Compound  Space group  Case  Functional  Remark  Result
FeCo2Pt  I-4m2  (100) surface, 3.6 Å film  hybrid DFT (HSE06)  -  work function 4.3 eV
monoclinic TlBC₄N₄  C2/c, #15  neutral N(B) center, 40-atom host supercell  PBE0  -  calculated widest gap near the Fermi level 4.547 eV; calculated gap between filled and empty levels 4.547 eV
orthorhombic At  Cmce, #64  atomically thin sheet, 2-layer-thick film  HSE06+D3  -  electron affinity 4.7 eV
tetragonal TaRu₃Al₂  P4/mmm, #123  -  PBEsol+DMFT  -  largest lasting moment of a d shell in the paramagnet 0.069 μB; largest instantaneous moment of a d shell 1.453 μB
Ba₂CdB₂O₆  -  (100) slab, slab thickness of about 8 Å  DFT (r2SCAN)  -  electron affinity 1.1 eV
tetragonal RhPt  I4₁/amd, #141  (110) surface, d_slab = 9.5 Å  hybrid DFT (HSE06)  -  density of states within about 0.2 eV of the Fermi level 0.964 states/eV per atom
Nb3MoN4  Amm2  -  hybrid DFT (HSE06)  doubtful: it includes the strain energy of another functional's geometry  formation energy -1.1 eV per atom
trigonal CV₂  P3̄m1, #164  -  rev-vdW-DF2  doubtful: the average over energy may be far from the value at the Fermi level itself, and can even change the other way  density of states within about 0.4 eV of the Fermi level 0.638 states/eV per atom